First-principles data

compound, symmetry, method, shear elastic modulus [GPa], Young modulus [GPa], negative ratio of transverse to axial strain, crystallographic density Dx [g/cm^3], bulk modulus (K) [GPa], universal anisotropy index (5G_V/GR + KV/KR − 6)
Mg2CuAl3, P63/mmc, r²SCAN, 44.8, 113, 0.26, 3.18, 79.0, 0.32
V6Ni16Si7, Fm-3m, r²SCAN, 106, 271, 0.28, 7.20, 202, 0.02